PtZn deposited on Ge(110)
functional: r²SCAN with HSE06 band edges
remark: this method failed its lab check
ΦBn: 0.54 eV
ΦBp: 0.11 eV

orthorhombic YGe3(001) on a cubic Ge(111) substrate
functional: r²SCAN+rVV10 with HSE06 band edges
remark: this method failed a lab check: a barrier's change between two metals on one substrate
ΦBn: 0.62 eV
ΦBp: 0.05 eV

body-centered cubic Ta(110) on a tetragonal AlGaAs2(100) [zincblende (110)] substrate
functional: r²SCAN+rVV10 with HSE06 band edges
remark: this method failed a lab check: a barrier's change between two metals on one substrate
ΦBn: 0.53 eV
ΦBp: 1.22 eV

Nb3Sn deposited on AlGaN2(0001)
functional: r²SCAN with HSE06 band edges
remark: this method failed its lab check
ΦBn: 1.26 eV
ΦBp: 2.93 eV

Te substituting for Ge or Si at the PtSi(110)/Si0.5Ge0.5(111) interface, 1.25·10¹⁴ at./cm²
functional: r²SCAN
remark: a nearly equal site gives another shift; the Fermi level reaches a band edge; a lone dopant may differ; an idealized interface; this method failed its lab check
electron SBH: 0.20 eV
hole Schottky barrier height: 0.39 eV

Bi(0001)/BaO-ended cubic perovskite-type BaTiO3(001)
functional: r²SCAN+rVV10 with HSE06 band edges
ΦBn: 2.15 eV

Cr3Si deposited on 3C-SiC(110)
functional: r²SCAN with HSE06 band edges
remark: this method failed its lab check
ΦBn: 0.86 eV
ΦBp: 1.36 eV

full-Heusler Co2FeGa(110) on an orthorhombic HfGeTe4(010) substrate
functional: r²SCAN+rVV10 with HSE06 band edges
remark: this method failed a lab check: a barrier's change between two metals on one substrate
ΦBn: 0.75 eV
ΦBp: -0.09 eV

WSi2 deposited on H-terminated diamond(001)
functional: r²SCAN with HSE06 band edges
remark: this method failed its lab check
ΦBn: 4.90 eV
ΦBp: 0.39 eV

NiSi2 on Si(001), with segregated Li
functional: r²SCAN with HSE06 band edges
remark: this method failed its lab check
ΦBn: 0.09 eV
ΦBp: 1.03 eV

Mo3Si deposited on InP(001)
functional: r²SCAN with HSE06 band edges
remark: this method failed a lab check: a barrier's change between two contacts on one III–V crystal; this method failed a lab check: a barrier's change between two nitrides or other such compounds on Si or Ge
ΦBn: 0.28 eV
ΦBp: 1.06 eV

hexagonal Co(10-10) on a tetragonal SrHCl(001) substrate
functional: r²SCAN+rVV10 with HSE06 band edges
remark: this method failed a lab check: a barrier's change between two metals on one substrate
ΦBn: 1.90 eV
ΦBp: 3.15 eV

tetragonal MoSi2(001) on a cubic RbCl(100) substrate
functional: r²SCAN+rVV10 with HSE06 band edges
remark: this method failed a lab check: a barrier's change between two metals on one substrate
ΦBn: 3.50 eV
ΦBp: 2.79 eV

P21/m MoTe2(001) on Fm-3m HfO2(111)
functional: r²SCAN+rVV10 with HSE06 band edges
remark: this method failed a lab check: a barrier's change between two metals on one substrate
ΦBn: 2.77 eV
ΦBp: 2.66 eV

Mo3Ge deposited on N-terminated diamond(110)
functional: r²SCAN with HSE06 band edges
remark: this method failed its lab check
ΦBn: 2.68 eV
ΦBp: 2.61 eV

C49-TiSi2 deposited on ZnTe(110)
functional: r²SCAN with HSE06 band edges
remark: this method failed a lab check: a barrier's change between two contacts on one III–V crystal; this method failed a lab check: a barrier's change between two nitrides or other such compounds on Si or Ge
ΦBn: 1.17 eV
ΦBp: 0.79 eV

TaB2 deposited on InAlP2(001)
functional: r²SCAN with HSE06 band edges
remark: this method failed a lab check: a barrier's change between two contacts on one III–V crystal; this method failed a lab check: a barrier's change between two nitrides or other such compounds on Si or Ge
ΦBn: 1.04 eV
ΦBp: 1.19 eV

Zr2Ag deposited on Ge(001)
functional: r²SCAN with HSE06 band edges
remark: this method failed its lab check
ΦBn: 0.47 eV
ΦBp: 0.18 eV

tetragonal TaAs(101) on a rhombohedral CaSnF6(01-12) substrate
functional: r²SCAN+rVV10 with HSE06 band edges
remark: this method failed a lab check: a barrier's change between two metals on one substrate
ΦBn: 0.88 eV
ΦBp: 7.09 eV

Yb deposited on β-Ga2O3(001)
functional: r²SCAN with HSE06 band edges
remark: this method failed its lab check
ΦBn: -0.09 eV
ΦBp: 4.27 eV

Au(111)/orthorhombic perovskite-type NaTaO3(120)
functional: r²SCAN+rVV10 with HSE06 band edges
ΦBn: 0.88 eV

Ti3AlC2 on AlGaN2(000-1)
functional: r²SCAN with HSE06 band edges
remark: this method failed its lab check
ΦBn: 1.50 eV
ΦBp: 2.69 eV

Ni5Ga3 on SiGe(110)
functional: r²SCAN with HSE06 band edges
remark: this method failed its lab check
ΦBn: 0.54 eV
ΦBp: 0.50 eV

Ta2Si deposited on Si(001), with interfacial Li
functional: r²SCAN with HSE06 band edges
remark: this method failed its lab check
ΦBn: 0.31 eV
ΦBp: 0.81 eV

rhombohedral Sb(0001) on a zinc-blende BN(110) substrate
functional: r²SCAN+rVV10 with HSE06 band edges
remark: this method failed a lab check: a barrier's change between two metals on one substrate
ΦBn: 1.84 eV
ΦBp: 3.95 eV

Pd5B2 deposited on 4H-SiC(0001)
functional: r²SCAN with HSE06 band edges
remark: this method failed its lab check
ΦBn: 1.48 eV
ΦBp: 1.66 eV

tetragonal TiAl3(101) on a cubic BaS(100) substrate
functional: r²SCAN+rVV10 with HSE06 band edges
remark: this method failed a lab check: a barrier's change between two metals on one substrate
ΦBn: 0.31 eV
ΦBp: 2.75 eV

C54-TiSi2(111)/Si(001) interface with Bi substituted for Si, 1.12·10¹⁴ at./cm²
functional: HSE
remark: an idealized interface; the same calculation in r2SCAN failed its lab check
electron SBH: 0.48 eV
hole Schottky barrier height: 0.67 eV

Pt3Sn(111)/GeO2(100) (rutile type)
functional: r²SCAN+rVV10 with HSE06 band edges
ΦBn: -0.15 eV

HfSi2 deposited on Si(110), with interfacial As
functional: r²SCAN with HSE06 band edges
remark: this method failed its lab check
ΦBn: 0.35 eV
ΦBp: 0.77 eV

P-6m2 TaN(10-11) on P21/m In6S7(001)
functional: r²SCAN+rVV10 with HSE06 band edges
remark: this method failed a lab check: a barrier's change between two metals on one substrate
ΦBn: -0.05 eV
ΦBp: 0.75 eV

ScIr2 deposited on 6H-SiC(000-1)
functional: r²SCAN with HSE06 band edges
remark: this method failed its lab check
ΦBn: 0.93 eV
ΦBp: 1.98 eV